{"compound": "reaction BC* → B* + C* on Si-terminated MnP-type RhSi(011) (axes b < a < c)", "method": "RPBE//rev-vdW-DF2", "remark": "not checked against measurements", "reaction energy with each species adsorbed separately [eV]": 1.01}
{"compound": "bare Mo(110)", "system": "reaction Mo(CO)6 → Mo(CO)6* (between the inhibitors) at a full inhibitor layer of pyridine (bound by pyridine → C5H4N* + ½ H2; 4.6 per nm²), less one molecule per cell,, 1.54 nm² cell", "method": "r²SCAN+rVV10", "remark": "not checked against measurements; other bonds change too", "reaction energy from the separated reactants to the adsorbed products [eV]": -2.07}
{"compound": "surface reaction CH2NH2_ads → CH2NH_ads + H_ads on HfN(100), Hf/N termination", "method": "optB88-vdW//rev-vdW-DF2", "remark": "not checked against measurements; the program warned about an electronic state", "reaction energy with each species adsorbed separately [eV]": -0.21}
{"compound": "the reaction WOCl4* + H* → WOCl3* + HCl* on W(110)", "method": "optB88-vdW//rev-vdW-DF2", "remark": "this method puts whole depositions too far uphill", "reaction energy with each species adsorbed separately [eV]": 1.10}
{"compound": "otherwise H-terminated Ge(001)-(2×1)", "system": "reaction CH3* + H* → CH4(g) (recombinative desorption) at the two atoms of one dimer (Ge-CH3 and Ge-H), 2.56 nm² surface cell", "method": "r²SCAN+rVV10", "remark": "not checked against measurements", "reaction energy ΔEr to the isolated products [eV]": 1.05, "reaction energy ΔE before by-product desorption, products adsorbed [eV]": 0.89, "product desorption energy [eV]": 0.16}
{"compound": "loss of one N atom from adsorbed NBN to the Ir(111) surface, leaving BN* and N*", "method": "RPBE//rev-vdW-DF2", "remark": "not checked against measurements", "reaction energy with each species adsorbed separately [eV]": -0.39}
{"compound": "reaction Rh(acac)(CO)2* → Rh(CH3C(O)CHC(CH2)O)(CO)2* + H* on Rh(111)", "system": "acac: acetylacetonate", "method": "optB88-vdW//rev-vdW-DF2", "remark": "this method puts whole depositions too far uphill", "reaction energy with each species adsorbed separately [eV]": -0.37}
{"compound": "methylated amorphous SiO2 with 2.8 × 10¹⁴ Si-CH3/cm² and 1.4 × 10¹⁴ OH/cm² (SiOCH model)", "system": "reaction O-H* + SiHCl3 → O-SiCl3* + H2, 1.45 nm² supercell", "method": "ωB97M-V//r²SCAN+rVV10", "remark": "not checked against measurements; one patch of a glass that a learned potential made; the slab may have a lower form", "reaction energy from the separated reactants to the adsorbed products [eV]": -1.39, "reaction energy from the separated reactants to the separated products [eV]": -1.30, "by-product desorption energy [eV]": 0.09}
{"compound": "Si(100)-(2×1), with one F on each dimer atom", "system": "etch step (*Si)2(*SiF)GeF + F2(g) → (*Si)(*SiF)GeF2 + *SiF (F2 breaking the Ge-Si back bond; Ge in place of the reacting Si atom), 1.18 nm² cell", "method": "rev-vdW-DF2//r²SCAN+rVV10", "remark": "not checked against measurements", "reaction energy ΔEr from the isolated reactants to the product [eV]": -6.04}
{"compound": "bare (0001) face of ruthenium", "system": "reaction Ru(EtCp)2 → C14H17Ru* + H* (by C-H scission; Ru(EtCp)2 = bis(ethylcyclopentadienyl)ruthenium) at a full inhibitor layer of pivalic acid (bound by tBuCOOH → C5H9O2* + ½ H2; 3.8 per nm²), less one molecule per cell,, 1.57 nm² supercell", "method": "optB88-vdW//r²SCAN+rVV10", "remark": "not checked against measurements; the inhibitors move aside, over an unknown barrier", "reaction energy from the separated reactants to the adsorbed products [eV]": -0.29}
{"compound": "dissociation step Mo(HI)NI2(ad) → MoNI2(ad) + HI(ad) on β-Mo2N(001) with mixed Mo/N termination", "method": "optB88-vdW//rev-vdW-DF2", "remark": "this method puts whole depositions too far uphill", "reaction energy with each species adsorbed separately [eV]": -0.23}
{"compound": "a-MoO3 surface (4.1 OH nm⁻²) representing the native oxide of molybdenum", "system": "reaction O-H* + MoCl5 → O-MoCl4* + HCl (with that O pulled off the surface), 1.46 nm² supercell", "method": "HSE06-D3(BJ)//r²SCAN+rVV10", "remark": "not checked against measurements; one patch of a glass that a learned potential made; other bonds change too", "reaction energy from the separated reactants to the separated products [eV]": -0.84}
{"compound": "reaction Ni(CH2CHCH)* → Ni* + CH2CHCH* on Ni-terminated δ-Ni2Si(100) (axes b < a < c)", "method": "optB88-vdW//rev-vdW-DF2", "remark": "this method puts whole depositions too far uphill", "reaction energy with each species adsorbed separately [eV]": 0.01}
{"compound": "the reaction AlCl2* → AlCl* + Cl* on Al/Sc-terminated Al3Sc(111)", "method": "rev-vdW-DF2", "remark": "this method puts whole depositions too far uphill", "reaction energy with each species adsorbed separately [eV]": -0.07}
{"compound": "the reaction Al(CH3)BrCl* → AlBrCl* + CH3* on Al-terminated Al3Ta(110)", "method": "rev-vdW-DF2", "remark": "this method puts whole depositions too far uphill", "reaction energy with each species adsorbed separately [eV]": 0.61}
{"compound": "bare C54 TiSi2(001) surface", "system": "reaction [C5H7O2]* + Ru(tmm)(CO)3 → [C5H7O2]Ru(tmm)(CO)2* + CO (Ru(tmm)(CO)3 = tricarbonyl(trimethylenemethane)ruthenium) at a full inhibitor layer of acetylacetone (enol) (bound by Hacac → C5H7O2* + H*; 2.6 per nm²), less one molecule per cell,, 1.57 nm² supercell", "method": "rev-vdW-DF2//r²SCAN+rVV10", "remark": "not checked against measurements; the slab has a lower form", "reaction energy from the separated reactants to the adsorbed products [eV]": -0.63}